Compound & Space group & Functional & Energy of formation [eV per atom] \\
\hline
ZrCo5B2 & Immm & r2SCAN meta-GGA & -0.24 \\
CaGaGe & Imm2 & r2SCAN meta-GGA & -0.58 \\
Sr3GaAl3 & C2/m & r2SCAN meta-GGA & -0.30 \\
CoTi2O5 & C2/c & r2SCAN+U & -2.79 \\
Fe4RhAl5 & Pmmm & r2SCAN meta-GGA & -0.38 \\
SrMg6Si2 & P4/mmm & r2SCAN meta-GGA & -0.19 \\
LaIr2P & P6222 & r2SCAN meta-GGA & -1.09 \\
SrMg2Pt3 & P6/mmm & r2SCAN meta-GGA & -0.83 \\